Ca3SnSe4 in Pm-3m, No. 221 by HSE06 → calculated band gap 0.32 eV
Ba2BiInSe5 in Cmc21, No. 36 by HSE06+D3 → calculated band gap 1.80 eV; vs measured: optical gap 1.4 eV (powder, 298 K, diffuse reflectance)
KGeAs in R3m, No. 160 by HSE06+D3 → calculated band gap 1.17 eV
NaBi(IO3)4 in P21212 by HSE06 → calculated band gap 3.94 eV
ScP5 in P21/m, No. 11 by r²SCAN → calculated band gap 0.44 eV
Tm2CdGe2 in P4/mbm by r²SCAN (remark: 4f levels left out) → calculated band gap 0.00 eV
Sc5Tl3 in I4/mcm, No. 140 by r²SCAN → calculated band gap 0.00 eV
B2 Mg0.5Hg0.5 by PBE → calculated band gap 0.00 eV; vs measured: band gap 0 eV (B2, CsCl type, a metal, no gap)